First-principles data

At the optB88-vdW//rev-vdW-DF2 level, the reaction NH3* + I* → NH2* + HI* on Al-terminated Al3Ta(110) (remark: not checked against measurements) shows a surface reaction energy ΔE, each adsorbate in its own cell of 1.07 eV. According to DD-PBE0, interstitial H in amorphous In-Ga-Zn oxide (In:Ga:Zn = 2:1:1) (171-atom sample no. 4, Fermi level at the conduction band minimum, against ½H2) (remark: a learned potential made the glass; not checked against measurements) has a site-minimum formation energy, charge +1 of -0.83 eV and a lowest formation energy over sites at charge -1, considering only hydride configurations at -1 of 0.25 eV. According to r²SCAN, an Au_Si center in beta-silicon nitride (charge -1) (remark: such values missed their lab check; the ground state's spin is unsure) has an initial-state N 1s core-level binding-energy shift relative to the perfect crystal (single atom 2.0 Å from the defect center, lower value of the 2 inequivalent sites at that distance) of -0.80 eV, an initial-state N 1s core-level binding energy shift relative to the pristine crystal for an atom 2.0 Å from the defect center (higher value of 2 inequivalent site types at that distance) of -0.49 eV, a N 1s EB(defective) − EB(pristine) in the initial-state picture for an atom 2.1 Å from the defect centre of -0.78 eV, a N 1s EB(defective) − EB(pristine) in the initial-state picture for an atom 2.2 Å from the defect centre of -1.74 eV, a Si 2p EB(defective) − EB(pristine) in the initial-state picture for an atom 2.7 Å from the defect centre of -0.59 eV and a N 1s EB(defective) − EB(pristine) in the initial-state picture for an atom 2.8 Å from the defect centre of 0.14 eV. At the r2SCAN+rVV10 level, one HF molecule in amorphous SiBCN with 8% H (modelled as Si28B24N54C8H10) (at one cell's lowest site, centred 2.58 Å from the nearest atom of the undisturbed glass, closest contact H to N 1.60 Å) (remark: not checked against measurements; the glass is a bond-switching model; for the intact gas, which may also react with the glass) shows a solution energy (relative to the free gas, negative if bound) of -0.88 eV and a solution-energy zero-point correction ΔE_ZPE of 0.06 eV. According to r²SCAN, a doubly H-occupied O vacancy in amorphous indium gallium zinc oxide (In:Ga:Zn = 4:1:1) (remark: a learned potential made the glass; not checked against measurements; the RPA puts such levels lower in energy) has a site-to-site standard deviation of the +2/0 thermodynamic transition level of 0.19 eV and a spread (1σ) of the +2/0 defect transition level over sites, once any downhill hop has occurred in each charge state of 0.17 eV. According to transition-state theory on optB88-vdW//r2SCAN+rVV10, the reaction [C4H9S]* + HfCl4 → Cl* + [C4H9S]HfCl3 at a full inhibitor layer of butanethiol (bound by BuSH → C4H9S* + ½ H2; 5.4 per nm²), less one molecule per cell, on pristine Pt(111) (1.67 nm² cell, gas at 10 Pa) (remark: not checked against measurements; no saddle was found; the products lie above the transition state; with estimated vibrations) has a decadic logarithm of the reaction probability per incident molecule at 250 °C of -6.1. According to LDA, tetragonal (P42/nmc) Hf0.75Zr0.25O2:La with La at a cation-site fraction of 6.25% and compensating V_O at an O-site fraction of 1.56% (stress-free, one quasi-random Hf23Zr7La2O63 cell) (remark: not checked against measurements; the tetragonal cell is distorted, and is tetragonal only on average) has a smallest pseudocubic lattice constant of 5.068 Å, an intermediate pseudocubic lattice parameter of 5.074 Å and a largest of the three pseudocubic cell lengths of 5.102 Å. At the scalar-relativistic Hartree-Fock level, an isolated pair of neutral La and Au atoms (lowest electronic state found, relative to the separate atoms) (remark: not checked against measurements) shows a two-body interaction energy at 1.5 Å separation of 38.97 eV, a two-body interaction energy at 1.6 Å separation of 25.76 eV, a two-body interaction energy at 1.8 Å separation of 11.21 eV, a two-body interaction energy at 2 Å separation of 4.695 eV, a two-body interaction energy at 2.2 Å separation of 1.391 eV and a two-body interaction energy at 2.4 Å separation of -0.279 eV. According to transition-state theory on ωB97M(2)//PBE0-D3(BJ), the gas-phase reaction SnH3(NEtMe) → SnH3(NHMe) + C2H4 (remark: not checked against measurements) has a log10 of the high-pressure-limit unimolecular rate constant k∞ in s⁻¹ at 200 °C of -15.8, a log10 of the high-pressure-limit unimolecular rate constant k∞ in s⁻¹ at 300 °C of -10.7 and a log10 of the high-pressure-limit unimolecular rate constant k∞ in s⁻¹ at 400 °C of -7.1. At the transition-state theory on RPBE-D3(0) on r2SCAN+rVV10 geometries level, defect-free freestanding graphene with one Ar atom on it (remark: not checked against measurements; bonds of the sheet break open; rough, by a factor of ten or more; no tunnelling) shows a log10(k/s⁻¹) for crossing the permeation barrier, per pore, from the gas at 1 bar and 25 °C of -296.9 and a log10(k/s⁻¹) for crossing the permeation barrier, per pore, from the gas at 1 bar and 400 °C of -128.3. At the r2SCAN+rVV10 level, vanadium (V, which isn't a vacancy) on W's site in 2H-WS2 (space group P63/mmc) shows a QTAIM charge of the V atom with the defect in the -1 charge state of 1.44 e. According to PBEsol + Landauer transport, N at the [1-10]-tilt Σ3 (111) symmetric grain boundary in bcc Mo (interstitial, 2.91 solute atoms per nm²) (remark: the same calculation in r2SCAN missed its lab check on pure metals' clean boundaries) has a solute-induced increase in specific grain boundary resistance of -0.001 fΩ m², a specific resistance (resistance × area) of 0.769 fΩ m², an electron reflection coefficient R (mean) of 49.0 % and a Landauer conductance per unit area of 0.6377 ×10¹⁵ S/m².